We ran r2SCAN on Lu3O7Ta (space group C2221) and found that its modulus of rigidity (G) is 91 GPa and its tensile modulus is 230 GPa.
When Fe3Co2NiSi2 (space group R3m) is calculated with r2SCAN, the modulus of rigidity (G) is 105 GPa and the tensile modulus is 269 GPa.
We ran r2SCAN+rVV10 on Ba2AlSbTe5 (space group Pnma) and found that its modulus of rigidity (G) is 15 GPa and its tensile modulus is 37 GPa.
When NNb9O8 (space group P4/mmm) is calculated with r2SCAN, the modulus of rigidity (G) is 159 GPa and the tensile modulus is 396 GPa.
When Tb2MgNi6Al9 (space group P6/mmm) is calculated with r2SCAN, the modulus of rigidity (G) is 80 GPa and the tensile modulus is 198 GPa.
We ran r2SCAN on GdNbO4 (space group C2/c) and found that its modulus of rigidity (G) is 59 GPa and its tensile modulus is 156 GPa.
We ran r2SCAN+U on CuNa2O4Ti (space group C2/c) and found that its modulus of rigidity (G) is 67 GPa and its tensile modulus is 169 GPa.
We ran r2SCAN on B8MgTa3 (space group P6/mmm) and found that its modulus of rigidity (G) is 227 GPa and its tensile modulus is 535 GPa.
We ran r2SCAN on NiNbVO6 (space group C2/m) and found that its modulus of rigidity (G) is 74 GPa and its tensile modulus is 190 GPa.
We ran r2SCAN on CaNNbO2 (space group Pmc21) and found that its modulus of rigidity (G) is 91 GPa and its tensile modulus is 227 GPa.
When AgLiLu2Mg8S12 (space group C2) is calculated with r2SCAN, the modulus of rigidity (G) is 49 GPa and the tensile modulus is 120 GPa.
We ran r2SCAN on N3Sc2Zr (space group P-3m1) and found that its modulus of rigidity (G) is 174 GPa and its tensile modulus is 416 GPa.
When BiAs (space group Pnma) is calculated with r2SCAN, the modulus of rigidity (G) is 21 GPa and the tensile modulus is 51 GPa.
We ran r2SCAN on CoOsRe3 (space group Amm2) and found that its modulus of rigidity (G) is 185 GPa and its tensile modulus is 474 GPa.
We ran r2SCAN on AgCuWTe4 (space group I222) and found that its modulus of rigidity (G) is 11 GPa and its tensile modulus is 28 GPa.
When BaMoO3 (space group P63/mmc) is calculated with r2SCAN, the modulus of rigidity (G) is 67 GPa and the tensile modulus is 172 GPa. As measured, BaMoO3 (cubic perovskite, Pm-3m) has a shear modulus of 94 GPa.
We ran r2SCAN on CoGaMnV (space group F-43m) and found that its modulus of rigidity (G) is 88 GPa and its tensile modulus is 198 GPa.
We ran r2SCAN+rVV10 on S2Se4SiW2 (space group P-3m1) and found that its modulus of rigidity (G) is 37 GPa and its tensile modulus is 89 GPa.
We ran r2SCAN on CMo2NRe2 (space group P-6m2) and found that its modulus of rigidity (G) is 203 GPa and its tensile modulus is 516 GPa.
When MgPo (space group P63/mmc) is calculated with r2SCAN+rVV10, the modulus of rigidity (G) is 24 GPa and the tensile modulus is 62 GPa.
When Be2NiO3 (space group P-4m2) is calculated with r2SCAN, the modulus of rigidity (G) is 113 GPa and the tensile modulus is 289 GPa.
We ran r2SCAN on BaRbSe3Y (space group C2/m) and found that its modulus of rigidity (G) is 24 GPa and its tensile modulus is 59 GPa.
When Ga5P6Zn (space group Cm) is calculated with PBEsol, the modulus of rigidity (G) is 39 GPa and the tensile modulus is 100 GPa.
We ran r2SCAN+U on FMoO2 (space group P63/m) and found that its modulus of rigidity (G) is 25 GPa and its tensile modulus is 57 GPa.